Computed values

Calculations on the reaction Co(CO)3(NO) → O* + C3CoNO3* on clean Co(0001) surface (slab cell with a surface area of 0.84 nm²) with optB88-vdW//r2SCAN+rVV10 (remark: r2SCAN+rVV10 missed its lab check on barriers) yield a reaction barrier from the adsorbed state of 0.61 eV and an energy of the transition state with respect to the separated reactants of -1.91 eV.

Calculations on the reaction O-H* + Ru(C6H6)(chd) → O-Ru(chd)(C6H6·H)* (Ru(C6H6)(chd) = (benzene)(1,3-cyclohexadiene)ruthenium) on TiN(111) ending in a complete oxygen layer at the would-be nitrogen sites, with every third O atom bonded to H (slab cell with a surface area of 0.93 nm²) with rev-vdW-DF2//r2SCAN+rVV10 (remark: r2SCAN+rVV10 missed its lab check on barriers) yield a reaction barrier from the adsorbed state of 2.01 eV and an energy of the transition state with respect to the separated reactants of 1.19 eV.

Calculations on the reaction PH2(tBu) → PH(tBu)* + H* (PH2(tBu) = (tert-butyl)phosphine) on Si$_{0.5}$Ge$_{0.5}$(100)-2×1 surface with one hydrogen atom bonded to each end of every dimer (slab cell with a surface area of 1.22 nm²) with rev-vdW-DF2//r2SCAN+rVV10 (remark: r2SCAN+rVV10 missed its lab check on barriers; one random arrangement of the alloy) yield a reaction barrier from the adsorbed state of 0.81 eV and an energy of the transition state with respect to the separated reactants of 0.47 eV.

With optB88-vdW//r2SCAN+rVV10, we obtain for the reaction OMe* + HfCl4 → Cl* + HfCl3(OMe) on OCH$_{3}$-covered SiO$_{2}$(101) in the α-cristobalite phase with an areal density of 4.9 OCH$_{3}$/nm² (slab cell with a surface area of 1.63 nm²) (remark: r2SCAN+rVV10 missed its lab check on barriers) a reaction barrier from the adsorbed state of 1.36 eV and an energy of the transition state with respect to the separated reactants of 0.32 eV.

With rev-vdW-DF2//r2SCAN+rVV10, we obtain for the reaction Ru(EtCp)2 → C14H17Ru* + H* (by C-H scission; Ru(EtCp)2 = bis(ethylcyclopentadienyl)ruthenium) on bare Ru(10-10) (0.92 nm² cell) (remark: r2SCAN+rVV10 missed its lab check on barriers; crowded by its periodic images; its electronic state is in doubt; r2SCAN+rVV10's magnetism here may be an artefact; the adsorbed molecule has a nearly broken bond) a reaction barrier from the adsorbed state of 0.28 eV.

Calculations on the reaction RuCp2 → Ru(C5H5)* + C5H5* (RuCp2 = bis(cyclopentadienyl)ruthenium) on (110)-oriented W with a (2×1) superstructure of O in threefold hollows (one O per two surface W atoms) (slab cell with a surface area of 1.13 nm²) with r2SCAN+rVV10 (remark: this method missed its lab check on barriers; a lower path may exist; the saddle may be that of another motion) yield a reaction barrier from the adsorbed state of 1.63 eV and an energy of the transition state with respect to the separated reactants of 0.84 eV.

With HSE06-D3(BJ)//r2SCAN+rVV10, we obtain for the reaction C3H9Si* + H2O → C3H10OSi + H* at a full inhibitor layer of (dimethylamino)trimethylsilane (bound by SiMe3(NMe2) + H* → SiC3H9* + C2H7N; 2.8 per nm²) on wurtzite CoO(0001) with 5.7 bridging OH per nm² (a model of native cobalt oxide) (slab cell with a surface area of 1.40 nm²) (remark: r2SCAN+rVV10 missed its lab check on layers' densities and losses; a higher saddle may lie on the way; a lower path may exist; includes a rearrangement of the surface; the saddle covers only part of the step) a reaction barrier from the adsorbed state of 1.40 eV.

Calculations on the reaction RuCp2 → Ru(C5H5)* + C5H5* (RuCp2 = bis(cyclopentadienyl)ruthenium) on (110)-oriented Mo with a (2×1) superstructure of O in threefold hollows (one O per two surface Mo atoms) (slab cell with a surface area of 1.12 nm²) with optB88-vdW//r2SCAN+rVV10 (remark: r2SCAN+rVV10 missed its lab check on barriers; a higher saddle may lie on the way) yield a reaction barrier from the adsorbed state of 1.13 eV and an energy of the transition state with respect to the separated reactants of 0.32 eV.

With HSE06-D3(BJ)//r2SCAN+rVV10, we obtain for the reaction C2H6ClOSi* + H* → C2H7ClOSi at a full inhibitor layer of dichlorodimethylsilane (bound by SiMe2Cl2 + H* → SiC2H6Cl* + HCl; 3.3 per nm²) on a-HfO$_{2}$ (6.7 OH/nm²) (slab cell with a surface area of 1.19 nm²) (remark: r2SCAN+rVV10 missed its lab check on layers' densities and losses; one patch of a glass that a learned potential made; the saddle may be that of another motion) an E$_{a}$ of 0.78 eV and a largest step barrier relative to a minimum on the path of 0.88 eV.

Calculations on the reaction [C6H5N]H* + Ru(EtCp)2 → [C6H5N]Ru(EtCp)* + EtCpH (Ru(EtCp)2 = bis(ethylcyclopentadienyl)ruthenium) at a full inhibitor layer of aniline (bound by aniline → C6H6N* + H*; 2.7 per nm²), less one molecule per cell, on clean, unfunctionalized surface of amorphous Al$_{2}$O$_{3}$ (slab cell with a surface area of 1.11 nm²) with ωB97M-V//r2SCAN+rVV10 (remark: not checked against measurements; crowded by its periodic images; one patch of a glass that a learned potential made) yield a reaction barrier from the adsorbed state of 4.28 eV.

With rev-vdW-DF2//r2SCAN+rVV10, we obtain for the reaction Mo(PhEt)(PhEt·H)* + H2 → Mo(PhEt·H)(H2)* + PhEt (with the co-reactant's H-H bond parted) on β-Si3N4(0001) with 6.0 OH and 6.0 NH per nm², carrying the product of O-H* + Mo(PhEt)2 → O-Mo(PhEt)(PhEt·H)* (slab cell with a surface area of 1.50 nm²) (remark: not checked against measurements; a lower path may exist; from a constrained structure, not a true saddle; the products lie above the transition state; the reference surface relaxed to a lower form; the slab has a lower form; the surface rearranged as it relaxed) a reaction barrier from the adsorbed state of 1.25 eV and an energy of the transition state with respect to the separated reactants of 1.17 eV.

Calculations on the reaction Si(nPr)(OMe)3 → C6H15O3Si* + H* (by C-H scission, on the surface's metal atoms; Si(nPr)(OMe)3 = trimethoxy(propyl)silane) on bare cubic TaN(100), distorted (slab cell with a surface area of 1.54 nm²) with r2SCAN+rVV10 (remark: this method missed its lab check on barriers; a structure isn't fully relaxed; its electronic state is in doubt; the ideal slab's distortion is peculiar to this cell) yield a reaction barrier from the adsorbed state of 1.19 eV and an energy of the transition state with respect to the separated reactants of -2.07 eV.